Simulation summary

We ran GAM on TaPb2CGe2 (I-4m2, tetragonal) and found that its enthalpy of formation is 1.28 eV/atom. When intermetallic HfTiMnRh (P4mm, tetragonal) is calculated with HSE06, the enthalpy of formation is -0.36 eV/atom. We ran rVV10 on Mo3S2Te4 (P3m1, trigonal) and found that its enthalpy of formation is -0.23 eV/atom. When Ag4I3Cl (Pm-3m) is calculated with LDA, the enthalpy of formation is -0.39 eV/atom. When ordered Cd0.4Hg0.4Zn0.2S (R3m, rhombohedral) is calculated with r²SCAN+D3(BJ)-ATM+SOC, the enthalpy of formation is -0.64 eV/atom. When Ta3WN4 (tantalum tungsten nitride) (P-6m2, hexagonal) is calculated with HSE06 (remark: doubtful: it includes the strain energy of another functional's geometry), the enthalpy of formation is -0.95 eV/atom. When In5AlP2As4 (R3) is calculated with MACE-MPA-0 (machine-learned potential), the enthalpy of formation is -0.29 eV/atom. We ran HSE06 on HfSi7 (hafnium silicide) (Fm-3m, cubic) and found that its enthalpy of formation is 0.31 eV/atom. When ordered In0.25Ga0.25Al0.5Sb (P-42m, tetragonal) is calculated with LDA, the enthalpy of formation is -0.13 eV/atom. When Bi2VO5 (bismuth vanadium oxide) (Cmc21, orthorhombic) is calculated with PBEsol, the enthalpy of formation is -1.71 eV/atom. We ran LDA on ordered Rb0.25Li1.75O (P-43m, cubic) (remark: doubtful: it includes the strain energy of another functional's geometry) and found that its enthalpy of formation is -1.74 eV/atom. When TiZrZn2 (Fm-3m) is calculated with SOGGA, the enthalpy of formation is -0.24 eV/atom. We ran HSE06 on CaGeTe2 (R-3m) (remark: doubtful: it includes the strain energy of another functional's geometry) and found that its enthalpy of formation is -0.86 eV/atom. We ran PET-MAD-S 1.6 (machine-learned potential) on In6GaSb7 (indium gallium antimonide) (R3m, rhombohedral) and found that its enthalpy of formation is -0.23 eV/atom. When ordered SnSi1.5Ge0.5C2 (R3m, rhombohedral) is calculated with LDA, the enthalpy of formation is 0.50 eV/atom. When intermetallic FeRuGa6 (Pmn21, orthorhombic) is calculated with r²SCAN, the enthalpy of formation is -0.25 eV/atom. When TiVCo2P2 (P-4m2) is calculated with r²SCAN+rVV10, the enthalpy of formation is -0.81 eV/atom. When A15 V3Sb (Pm-3n, cubic) is calculated with PBEsol, the enthalpy of formation is -0.27 eV/atom. When LaPtAsO6 (P312) is calculated with r²SCAN, the enthalpy of formation is -1.89 eV/atom. When WC-type TaC is calculated with PBEsol, the enthalpy of formation is -0.24 eV/atom. In experiments on TaC (fcc, Fm-3m), the formation enthalpy is -150.7 kJ/mol (298 K). We ran MACE-MPA-0 (machine-learned potential) on LaYO3 (lanthanum yttrium oxide) (P21/m, monoclinic) and found that its enthalpy of formation is -3.59 eV/atom. We ran PBEsol on BaPb2V6O18 (C2) and found that its enthalpy of formation is -2.32 eV/atom. When Sr2HfSe4 (Pbam) is calculated with PBEsol, the enthalpy of formation is -1.72 eV/atom. When intermetallic Rh3Ga (P63/mmc, hexagonal) is calculated with PET-MAD-S 1.6 (machine-learned potential), the enthalpy of formation is -0.29 eV/atom. When Cd7Se4Te3 (R3m, rhombohedral) is calculated with r²SCAN, the enthalpy of formation is -0.53 eV/atom. When Ti4GaSiC2 (P-6m2, hexagonal) is calculated with HSE06 (remark: doubtful: it includes the strain energy of another functional's geometry), the enthalpy of formation is -0.91 eV/atom. We ran optB88-vdW on Ca2Ag2SeTeF2 (P4mm, tetragonal) (remark: doubtful: it includes the strain energy of another functional's geometry) and found that its enthalpy of formation is -2.06 eV/atom. When ordered CsAlSe1.5S0.5 (Pm, monoclinic) is calculated with rev-vdW-DF2, the enthalpy of formation is -1.26 eV/atom. When intermetallic NbAu (Cmme, orthorhombic) is calculated with mBEEF, the enthalpy of formation is -0.19 eV/atom. When cubic MgZrF6 is calculated with mBEEF, the enthalpy of formation is -3.98 eV/atom. We ran r²SCAN on LuLiO2 (lutetium lithium oxide) (P63/mmc, hexagonal) and found that its enthalpy of formation is -3.06 eV/atom. When BaCaSi (barium calcium silicide) (Pnma, orthorhombic) is calculated with PET-OMAD-S (machine-learned potential), the enthalpy of formation is -0.44 eV/atom.